{"formula": "low-density amorphous InGaZnO4 (4.75 g/cm³)", "case": "O atom (bonded to 2 Ga and 1 Zn; 3.98 Å from the defect) at an O vacancy holding one H (charge -1; as H on metal; the missing O was bonded to 2 In and 1 Ga; nearest metals Ga at 1.8 Å, In at 2.2 Å, Zn at 2.7 Å, Ga at 3.0 Å and In at 3.2 Å)", "xc": "HSE06 on r²SCAN geometries", "remark": "such values missed their lab check; a learned potential made the glass; it may ionize in a larger cell; metals trap two of the electrons, and in HSE06 such forms are almost never as stable as charge +1", "quadrupole coupling C_Q of ¹⁷O [MHz]": 4.91}